Within a collision-limit estimate on CCSD(T)//PBE0-D3(BJ), the gas-phase reaction CF3 → CF2 + F (remark: not checked against measurements) is found to have a log10 of the upper-bound first-order rate constant (s⁻¹) in the high-pressure limit at 200 °C of -21.1, a log10 of the upper-bound first-order rate constant (s⁻¹) in the high-pressure limit at 300 °C of -14.4 and a log10 of the upper-bound first-order rate constant (s⁻¹) in the high-pressure limit at 400 °C of -9.7.
The reaction SiH2(NEt2)2 → SiH(NEt2)2* + H* (SiH2(NEt2)2 = bis(diethylamino)silane) at a full inhibitor layer of aniline (bound by aniline → C6H6N* + ½ H2; 2.6 per nm²), less one molecule per cell, on bare Mo(110) (1.54 nm² cell, gas at 10 Pa) was studied in transition-state theory on optB88-vdW//r2SCAN+rVV10 (remark: not checked against measurements; assumes that the H is carried off; with estimated vibrations), where its log10(r_net / s⁻¹) per site at 150 °C, competing reactions neglected equals 4.3, its log10(r_net / s⁻¹) per site at 250 °C, competing reactions neglected equals 4.2 and its log10(r_net / s⁻¹) per site at 350 °C, competing reactions neglected equals 4.2.